Relaxed structures from a DFT study of the reaction O-H* + O-Ga(OH)2* → (O)2Ga(OH)* + H2O (condensation; following O-H* + GaMe3 → O-GaMe2* + CH4 and then O-GaMe2* + H2O → O-GaMe(OH)* + CH4 and then O-GaMe(OH)* + H2O → O-Ga(OH)2* + CH4; the grafted Ga is bonded to one O and one OH of the surface) on hydroxylated β-Ga2O3(010), with 5.8 terminal OH and 5.8 bridging OH per nm²

They can include metastable forms and reference structures, such as a clean host or a free molecule. Learned potentials proposed many of the starting structures, and made any amorphous part.

A slab (Ga49H31O89), relaxed in r2SCAN+rVV10 with the first 64 atoms held:
169
Lattice="11.595 0 0 -2.9132 11.8541 0 0 0 27.5" pbc="T T F"
H 0.086 2.013 6
H 5.876 2.017 6.003
H 3.481 5.823 6.08
H 9.279 5.826 6.08
H 0.776 6.104 6.14
H 6.575 6.106 6.142
H 3.143 9.469 6.338
H 8.938 9.467 6.337
O 2.661 6.245 6.366
O 8.458 6.245 6.366
O -0.102 5.953 6.536
O 5.697 5.956 6.538
O 2.764 10.25 6.752
O 8.56 10.249 6.75
O -0.211 1.915 6.909
O 5.583 1.913 6.912
H -0.789 7.461 7.334
H 5.008 7.463 7.335
H 4.661 0.448 7.402
H 10.461 0.448 7.402
H -1.98 11.414 7.382
H 3.818 11.414 7.382
H 4.384 3.201 7.571
H 10.173 3.206 7.567
Ga 0.117 4.928 8.009
Ga 5.914 4.929 8.009
Ga 2.827 6.977 7.999
Ga 8.624 6.977 8
O 1.466 0.061 8.066
O 7.262 0.062 8.067
O -1.32 7.886 8.054
O 4.476 7.888 8.054
O 1.3 11.826 8.138
O 7.098 11.827 8.137
O 1.547 3.789 8.156
O 7.344 3.789 8.156
O 4.306 3.982 8.152
O 10.102 3.982 8.155
O 1.374 8.075 8.206
O 7.172 8.075 8.206
Ga 1.709 9.922 8.244
Ga 7.506 9.922 8.244
Ga 1.116 1.959 8.26
Ga 6.912 1.959 8.261
Ga 2.921 4.041 9.534
Ga 8.717 4.042 9.535
Ga 4.236 1.048 9.644
Ga 10.034 1.049 9.644
O 2.686 2.036 9.598
O 8.483 2.036 9.598
O 0.06 5.902 9.586
O 5.857 5.903 9.587
O 2.857 5.961 9.554
O 8.654 5.961 9.554
Ga -0.03 7.827 9.558
Ga 5.768 7.827 9.558
O 0.17 9.834 9.603
O 5.967 9.835 9.604
Ga -1.381 10.825 9.586
Ga 4.416 10.825 9.586
O 2.834 9.941 9.747
O 8.632 9.941 9.747
O 0.026 1.931 9.768
O 5.823 1.93 9.769
Ga 8.702 7.021 11.049
O -1.278 7.884 11.048
O 7.333 3.846 11.138
O 1.535 3.854 11.121
O 4.139 3.986 11.058
O 9.95 3.964 11.059
Ga -0.042 4.846 11.083
Ga 5.755 4.838 11.069
Ga 2.904 6.989 11.091
O 4.505 7.885 11.057
O 1.34 8.009 11.134
O 7.126 8.017 11.134
O -1.403 11.815 11.15
O 4.279 0.046 11.187
O 10.061 0.041 11.18
Ga 1.327 1.871 11.215
Ga 7.116 1.874 11.224
Ga 1.56 9.993 11.217
Ga 7.345 9.986 11.203
O 4.399 11.82 11.155
O 8.628 5.951 12.544
O 2.759 2.047 12.642
Ga 8.784 4.039 12.573
Ga 2.936 4.06 12.565
O 0.025 5.885 12.601
O 5.846 5.902 12.573
O 2.841 5.985 12.625
Ga -0.064 7.807 12.559
Ga 5.651 7.82 12.587
O 0.115 9.803 12.647
Ga 4.338 1.058 12.735
Ga 10.132 1.065 12.712
O 0.146 1.921 12.732
O 8.562 2.067 12.666
O 5.883 9.806 12.656
O 2.726 9.938 12.748
O 8.509 9.957 12.731
Ga -1.459 10.806 12.698
Ga 4.32 10.829 12.713
O 5.964 1.898 12.752
O 4.229 3.974 14.004
Ga 8.667 6.988 14.045
O -1.355 7.88 14.002
O 1.561 3.874 14.101
O 10.012 4.034 14.116
Ga 5.797 4.872 14.073
O 7.108 7.966 14.072
O 10.056 0.061 14.249
Ga 1.397 1.901 14.221
O 7.353 3.889 14.161
Ga 0.023 4.889 14.156
Ga 2.868 6.916 14.245
O 4.481 7.786 14.172
O 1.31 7.964 14.158
Ga 1.465 9.948 14.242
Ga 7.237 10.003 14.199
O -1.417 11.82 14.246
O 4.268 0.028 14.263
Ga 7.198 1.868 14.271
O 4.369 11.81 14.283
Ga 3.134 4.038 15.524
Ga 8.747 4.082 15.527
O 8.665 5.999 15.55
Ga -0.263 7.816 15.505
Ga 5.871 7.778 15.526
O 2.747 2.181 15.626
O 8.601 2.187 15.628
O 5.764 5.865 15.635
O 0.049 9.669 15.623
O 5.849 9.667 15.594
O 0.067 2.013 15.723
O 5.821 1.953 15.667
O 2.653 5.831 15.713
O 0.192 5.963 15.676
O 8.518 9.918 15.702
Ga 4.185 1.052 15.812
Ga 10.032 1.074 15.806
H 1.243 5.905 15.836
O 2.738 9.881 15.767
Ga -1.405 10.773 15.782
Ga 4.397 10.752 15.816
H 5.756 2.739 16.242
H 5.274 5.34 16.335
H 7.985 10.36 16.405
H 0.632 1.72 16.462
H 2.204 10.297 16.483
O 4.496 4.008 16.872
O -1.436 7.699 17.026
O 6.941 7.588 17.124
O 4.371 0.011 17.278
O 10.225 0.013 17.268
Ga 8.617 6.536 17.348
O -1.392 11.746 17.314
O 8.617 4.511 17.373
O 4.596 11.535 17.427
H 7.022 8.413 17.617
H 6.419 11.724 17.639
H 6.708 0.136 17.709
H -2.266 11.722 17.73
H 0.592 11.739 17.695
H 4.179 4.083 17.775
H -1.18 8.137 17.844
H 8.737 3.911 18.112
O 8.796 6.815 19.131
H 8.026 6.55 19.639

A slab (Ga49H31O89), relaxed in r2SCAN+rVV10 with the first 64 atoms held:
169
Lattice="11.595 0 0 -2.9132 11.8541 0 0 0 27.5" pbc="T T F"
H 0.086 2.013 6
H 5.876 2.017 6.003
H 3.481 5.823 6.08
H 9.279 5.826 6.08
H 0.776 6.104 6.14
H 6.575 6.106 6.142
H 3.143 9.469 6.338
H 8.938 9.467 6.337
O 2.661 6.245 6.366
O 8.458 6.245 6.366
O -0.102 5.953 6.536
O 5.697 5.956 6.538
O 2.764 10.25 6.752
O 8.56 10.249 6.75
O -0.211 1.915 6.909
O 5.583 1.913 6.912
H -0.789 7.461 7.334
H 5.008 7.463 7.335
H 4.661 0.448 7.402
H 10.461 0.448 7.402
H -1.98 11.414 7.382
H 3.818 11.414 7.382
H 4.384 3.201 7.571
H 10.173 3.206 7.567
Ga 0.117 4.928 8.009
Ga 5.914 4.929 8.009
Ga 2.827 6.977 7.999
Ga 8.624 6.977 8
O 1.466 0.061 8.066
O 7.262 0.062 8.067
O -1.32 7.886 8.054
O 4.476 7.888 8.054
O 1.3 11.826 8.138
O 7.098 11.827 8.137
O 1.547 3.789 8.156
O 7.344 3.789 8.156
O 4.306 3.982 8.152
O 10.102 3.982 8.155
O 1.374 8.075 8.206
O 7.172 8.075 8.206
Ga 1.709 9.922 8.244
Ga 7.506 9.922 8.244
Ga 1.116 1.959 8.26
Ga 6.912 1.959 8.261
Ga 2.921 4.041 9.534
Ga 8.717 4.042 9.535
Ga 4.236 1.048 9.644
Ga 10.034 1.049 9.644
O 2.686 2.036 9.598
O 8.483 2.036 9.598
O 0.06 5.902 9.586
O 5.857 5.903 9.587
O 2.857 5.961 9.554
O 8.654 5.961 9.554
Ga -0.03 7.827 9.558
Ga 5.768 7.827 9.558
O 0.17 9.834 9.603
O 5.967 9.835 9.604
Ga -1.381 10.825 9.586
Ga 4.416 10.825 9.586
O 2.834 9.941 9.747
O 8.632 9.941 9.747
O 0.026 1.931 9.768
O 5.823 1.93 9.769
O -1.279 7.884 11.047
O 7.333 3.846 11.138
O 1.536 3.854 11.121
O 4.139 3.986 11.058
O 9.949 3.964 11.058
Ga -0.042 4.844 11.081
Ga 5.755 4.838 11.07
Ga 2.905 6.988 11.092
Ga 8.701 7.02 11.051
O 4.505 7.884 11.057
O 1.341 8.009 11.134
O 7.125 8.016 11.135
O -1.401 11.816 11.149
O 4.278 0.046 11.187
O 10.061 0.041 11.181
Ga 1.327 1.871 11.214
Ga 7.116 1.873 11.224
Ga 1.56 9.993 11.217
Ga 7.345 9.986 11.203
O 4.399 11.82 11.155
O 8.628 5.95 12.547
O 2.76 2.047 12.642
Ga 8.783 4.038 12.571
Ga 2.94 4.06 12.565
O 0.029 5.885 12.596
O 5.845 5.901 12.574
O 2.844 5.985 12.627
Ga -0.065 7.806 12.558
Ga 5.65 7.819 12.589
O 0.114 9.802 12.649
Ga 4.338 1.057 12.735
Ga 10.132 1.065 12.713
O 0.146 1.922 12.73
O 8.563 2.066 12.666
O 5.884 9.807 12.656
O 2.725 9.939 12.749
O 8.509 9.958 12.73
Ga -1.459 10.805 12.696
Ga 4.32 10.829 12.713
O 5.964 1.898 12.752
O 4.233 3.971 14.005
O -1.355 7.871 14.001
O 1.566 3.874 14.099
O 10.019 4.034 14.106
Ga 5.802 4.87 14.073
Ga 8.664 6.983 14.052
O 7.108 7.965 14.071
Ga 1.398 1.904 14.218
O 7.357 3.888 14.165
Ga 0.029 4.889 14.15
Ga 2.871 6.916 14.248
O 4.481 7.792 14.174
O 1.312 7.963 14.16
Ga 1.466 9.946 14.244
Ga 7.238 10.003 14.198
O -1.419 11.823 14.243
O 4.264 0.026 14.264
O 10.058 0.062 14.252
Ga 7.196 1.871 14.273
O 4.369 11.812 14.282
Ga 3.138 4.038 15.524
Ga 8.775 4.075 15.526
Ga -0.262 7.814 15.504
Ga 5.875 7.785 15.528
O 2.742 2.181 15.632
O 8.596 2.184 15.63
O 5.756 5.871 15.628
O 8.644 5.988 15.555
O 0.045 9.667 15.624
O 5.851 9.673 15.594
O 0.059 2.022 15.712
O 5.816 1.952 15.668
O 2.654 5.829 15.715
O 0.189 5.96 15.672
O 8.53 9.9 15.691
Ga 4.181 1.05 15.813
Ga 10.029 1.072 15.811
H 1.237 5.902 15.837
O 2.738 9.884 15.768
Ga -1.405 10.78 15.776
Ga 4.398 10.755 15.817
H 5.736 2.744 16.233
H 5.274 5.349 16.333
H 7.993 10.3 16.411
H 0.621 1.775 16.467
H 2.204 10.299 16.484
O 4.506 4.005 16.868
O -1.406 7.661 17.046
O 6.968 7.587 17.104
O 4.368 0.008 17.279
O 10.239 0.024 17.278
O -1.391 11.698 17.339
O 8.862 4.493 17.376
Ga 8.609 6.52 17.353
O 4.599 11.542 17.425
H 6.707 0.135 17.71
H -1.309 8.324 17.737
H -2.284 11.729 17.715
H 0.59 11.734 17.698
H 6.437 11.731 17.656
H 4.199 4.082 17.775
H 6.927 8.299 17.752
H 8.659 3.87 18.078
O 8.508 6.776 19.144
H 9.233 6.361 19.617

A slab (Ga49H31O89), relaxed in r2SCAN+rVV10 with the first 64 atoms held:
169
Lattice="11.595 0 0 -2.9132 11.8541 0 0 0 27.5" pbc="T T F"
H 0.086 2.013 6
H 5.876 2.017 6.003
H 3.481 5.823 6.08
H 9.279 5.826 6.08
H 0.776 6.104 6.14
H 6.575 6.106 6.142
H 3.143 9.469 6.338
H 8.938 9.467 6.337
O 2.661 6.245 6.366
O 8.458 6.245 6.366
O -0.102 5.953 6.536
O 5.697 5.956 6.538
O 2.764 10.25 6.752
O 8.56 10.249 6.75
O -0.211 1.915 6.909
O 5.583 1.913 6.912
H -0.789 7.461 7.334
H 5.008 7.463 7.335
H 4.661 0.448 7.402
H 10.461 0.448 7.402
H -1.98 11.414 7.382
H 3.818 11.414 7.382
H 4.384 3.201 7.571
H 10.173 3.206 7.567
Ga 0.117 4.928 8.009
Ga 5.914 4.929 8.009
Ga 2.827 6.977 7.999
Ga 8.624 6.977 8
O 1.466 0.061 8.066
O 7.262 0.062 8.067
O -1.32 7.886 8.054
O 4.476 7.888 8.054
O 1.3 11.826 8.138
O 7.098 11.827 8.137
O 1.547 3.789 8.156
O 7.344 3.789 8.156
O 4.306 3.982 8.152
O 10.102 3.982 8.155
O 1.374 8.075 8.206
O 7.172 8.075 8.206
Ga 1.709 9.922 8.244
Ga 7.506 9.922 8.244
Ga 1.116 1.959 8.26
Ga 6.912 1.959 8.261
Ga 2.921 4.041 9.534
Ga 8.717 4.042 9.535
Ga 4.236 1.048 9.644
Ga 10.034 1.049 9.644
O 2.686 2.036 9.598
O 8.483 2.036 9.598
O 0.06 5.902 9.586
O 5.857 5.903 9.587
O 2.857 5.961 9.554
O 8.654 5.961 9.554
Ga -0.03 7.827 9.558
Ga 5.768 7.827 9.558
O 0.17 9.834 9.603
O 5.967 9.835 9.604
Ga -1.381 10.825 9.586
Ga 4.416 10.825 9.586
O 2.834 9.941 9.747
O 8.632 9.941 9.747
O 0.026 1.931 9.768
O 5.823 1.93 9.769
O 9.958 3.995 11.049
O -1.297 7.864 11.039
O 4.511 7.887 11.041
O 7.346 3.849 11.128
O 1.535 3.863 11.135
O 4.144 3.98 11.052
Ga 5.763 4.829 11.063
Ga -0.032 4.876 11.116
Ga 2.903 7.015 11.062
Ga 8.693 6.979 11.096
O 1.325 8.008 11.132
O 7.133 8.005 11.142
O -1.403 11.823 11.149
O 10.072 0.04 11.182
O 4.267 0.052 11.187
Ga 1.318 1.88 11.214
Ga 7.135 1.87 11.212
Ga 1.542 9.992 11.204
Ga 7.353 9.984 11.211
O 4.401 11.812 11.154
O 8.576 2.053 12.644
Ga 8.807 4.037 12.561
Ga 2.955 4.071 12.557
O 5.847 5.894 12.564
O 8.619 5.949 12.627
O 2.815 5.982 12.583
Ga -0.137 7.814 12.557
Ga 5.69 7.806 12.563
O 0.097 9.8 12.628
Ga 10.145 1.046 12.728
Ga 4.336 1.091 12.713
O 0.153 1.932 12.734
O 5.962 1.926 12.722
O 2.755 2.085 12.656
O 0.034 5.901 12.654
O 5.904 9.785 12.65
O 2.716 9.935 12.725
O 8.511 9.943 12.742
Ga -1.471 10.81 12.696
Ga 4.333 10.792 12.694
O 4.253 4.02 14.002
O 10.085 3.98 14.041
O 4.408 7.842 14.02
O -1.429 7.889 14.014
O 7.389 3.869 14.142
Ga 5.852 4.882 14.079
Ga 2.815 6.973 14.128
O 1.271 7.978 14.143
O 4.282 0.066 14.234
Ga 1.393 1.922 14.221
Ga 7.184 1.854 14.229
O 1.596 3.957 14.199
Ga 8.631 6.901 14.22
O 7.079 7.926 14.189
Ga 7.263 9.938 14.231
Ga 1.474 10.005 14.204
O -1.418 11.841 14.225
O 4.36 11.8 14.243
O 10.08 0.018 14.253
Ga 0.028 4.961 14.266
Ga -0.222 7.92 15.449
Ga 8.871 3.946 15.461
Ga 3.154 4.016 15.511
Ga 5.531 7.836 15.529
O 0.078 9.77 15.543
O 5.811 1.973 15.634
O 8.561 2.096 15.584
O 2.757 2.171 15.616
O 5.909 5.927 15.605
O 5.867 9.689 15.586
O 0.073 1.974 15.68
O 8.713 5.838 15.733
O 2.817 5.922 15.675
O 2.756 9.905 15.725
Ga 4.195 1.049 15.806
Ga 10.039 1.044 15.804
O -0.055 6.041 15.78
O 8.568 9.893 15.782
Ga -1.384 10.844 15.781
Ga 4.417 10.791 15.8
H 5.756 2.757 16.21
H 5.436 5.449 16.328
H 3.355 6.419 16.358
H 2.219 10.311 16.445
H 0.616 1.776 16.463
H 8.016 10.366 16.458
H 9.446 8.422 16.843
O 4.482 4.049 16.856
O 9.974 3.985 17.014
O 4.466 7.515 17.014
O -1.342 7.91 17.007
Ga 10.102 5.95 17.083
O 4.414 0.01 17.266
O 10.252 -0.001 17.271
O -1.344 11.807 17.313
O 4.59 11.523 17.433
H 4.131 8.297 17.462
H 6.696 0.115 17.717
H 0.642 11.727 17.696
H 6.458 11.693 17.659
H 4.187 4.07 17.77
H -2.198 11.754 17.764
H 9.651 3.678 17.868
O 10.025 5.829 18.877
H -1.517 6.694 19.29

A slab (Ga49H31O89), relaxed in r2SCAN+rVV10 with the first 64 atoms held:
169
Lattice="11.595 0 0 -2.9132 11.8541 0 0 0 27.5" pbc="T T F"
H 0.086 2.013 6
H 5.876 2.017 6.003
H 3.481 5.823 6.08
H 9.279 5.826 6.08
H 0.776 6.104 6.14
H 6.575 6.106 6.142
H 3.143 9.469 6.338
H 8.938 9.467 6.337
O 2.661 6.245 6.366
O 8.458 6.245 6.366
O -0.102 5.953 6.536
O 5.697 5.956 6.538
O 2.764 10.25 6.752
O 8.56 10.249 6.75
O -0.211 1.915 6.909
O 5.583 1.913 6.912
H -0.789 7.461 7.334
H 5.008 7.463 7.335
H 4.661 0.448 7.402
H 10.461 0.448 7.402
H -1.98 11.414 7.382
H 3.818 11.414 7.382
H 4.384 3.201 7.571
H 10.173 3.206 7.567
Ga 0.117 4.928 8.009
Ga 5.914 4.929 8.009
Ga 2.827 6.977 7.999
Ga 8.624 6.977 8
O 1.466 0.061 8.066
O 7.262 0.062 8.067
O -1.32 7.886 8.054
O 4.476 7.888 8.054
O 1.3 11.826 8.138
O 7.098 11.827 8.137
O 1.547 3.789 8.156
O 7.344 3.789 8.156
O 4.306 3.982 8.152
O 10.102 3.982 8.155
O 1.374 8.075 8.206
O 7.172 8.075 8.206
Ga 1.709 9.922 8.244
Ga 7.506 9.922 8.244
Ga 1.116 1.959 8.26
Ga 6.912 1.959 8.261
Ga 2.921 4.041 9.534
Ga 8.717 4.042 9.535
Ga 4.236 1.048 9.644
Ga 10.034 1.049 9.644
O 2.686 2.036 9.598
O 8.483 2.036 9.598
O 0.06 5.902 9.586
O 5.857 5.903 9.587
O 2.857 5.961 9.554
O 8.654 5.961 9.554
Ga -0.03 7.827 9.558
Ga 5.768 7.827 9.558
O 0.17 9.834 9.603
O 5.967 9.835 9.604
Ga -1.381 10.825 9.586
Ga 4.416 10.825 9.586
O 2.834 9.941 9.747
O 8.632 9.941 9.747
O 0.026 1.931 9.768
O 5.823 1.93 9.769
O 4.516 7.888 11.05
O 1.54 3.858 11.132
O 7.342 3.857 11.125
O 4.141 3.982 11.064
O 9.953 3.988 11.058
Ga 5.755 4.84 11.075
Ga -0.029 4.858 11.09
Ga 2.914 7.003 11.075
Ga 8.701 7 11.077
O -1.279 7.866 11.057
O 1.334 8 11.146
O 7.134 8.007 11.135
O -1.406 11.823 11.149
O 4.398 11.817 11.147
O 4.27 0.04 11.178
O 10.073 0.047 11.186
Ga 1.321 1.881 11.215
Ga 7.129 1.874 11.204
Ga 1.545 9.982 11.207
Ga 7.351 9.985 11.209
O 2.761 2.062 12.639
O 8.568 2.064 12.644
Ga 2.965 4.057 12.59
Ga 8.777 4.059 12.553
O 0.034 5.875 12.627
O 5.828 5.896 12.577
O 2.825 5.974 12.6
O 8.629 5.973 12.609
Ga -0.106 7.803 12.589
Ga 5.695 7.812 12.588
O 0.103 9.8 12.636
O 5.907 9.802 12.637
Ga 4.336 1.07 12.706
Ga 10.146 1.061 12.728
O 5.952 1.925 12.714
O 0.148 1.956 12.741
O 2.71 9.937 12.737
O 8.516 9.935 12.729
Ga -1.47 10.803 12.691
Ga 4.329 10.784 12.678
O 4.41 7.885 14.034
O 7.335 3.881 14.107
O 4.253 3.967 14.052
O 10.01 3.991 14.095
Ga 5.791 4.921 14.124
Ga 2.832 6.979 14.142
Ga 8.649 7.001 14.149
O -1.355 7.867 14.064
O 4.302 0.063 14.238
Ga 1.424 1.906 14.218
Ga 7.196 1.861 14.186
O 1.613 3.908 14.169
Ga 0.026 4.842 14.153
O 1.276 7.974 14.191
O 7.074 7.968 14.155
Ga 1.45 9.992 14.215
Ga 7.249 9.959 14.219
O -1.444 11.833 14.224
O 4.398 11.814 14.208
O 10.108 0.037 14.257
Ga 8.694 3.988 15.452
O 2.785 2.127 15.592
O 8.632 2.134 15.576
Ga 3.178 4.002 15.6
O 0.069 5.94 15.642
O 2.859 5.897 15.646
O 5.848 5.974 15.613
Ga -0.217 7.903 15.569
Ga 5.489 7.891 15.606
O 5.854 9.748 15.593
O 0.073 9.788 15.56
O 5.949 1.929 15.729
O 0.094 2.039 15.722
O 8.727 5.902 15.659
O 8.609 9.792 15.65
Ga 10.086 1.048 15.808
Ga 4.263 1.081 15.793
O 2.749 9.943 15.773
Ga -1.416 10.82 15.775
Ga 4.41 10.836 15.775
H 6.495 1.471 16.416
H -0.443 5.703 16.424
H 3.377 6.385 16.353
H 2.187 10.4 16.447
H 0.654 1.751 16.467
H 8.109 9.77 16.481
Ga 7.262 5.978 16.792
O 4.224 7.699 16.978
H 3.566 8.405 16.952
O 7.296 0.061 17.249
O 4.09 4.015 17.191
O 7.692 4.226 17.226
O 4.393 0.041 17.28
H 6.935 3.628 17.315
O -0.863 7.71 17.258
O -1.43 11.762 17.319
O 10.237 0.132 17.352
O 6.948 7.628 17.447
H 9.362 0.015 17.747
H -2.316 11.734 17.715
H 0.597 11.764 17.662
H 3.765 3.336 17.789
H -0.747 8.496 17.798
H 3.588 11.741 17.774
H 6.16 7.669 18.01
